crystal; theory; contact coupling a of ¹³C at C1 [MHz]; nuclear memories per centre; Ramsey time T2* [µs]
NV⁻ center in diamond with Si at the back site under (−1.8, −1.8, −1.8)% strain (3.55% ¹³C, 1.2% ²⁹Si); PBE (216 sites) and PyCCE; 149; 1.17; 0.414
3C-SiC:NV⁻ (3.55% C-13, 0.5% Si-29) at an applied strain of (+1, +1, +1)%; PBE (216 sites) and PyCCE; 47.9; 0.510; 1.30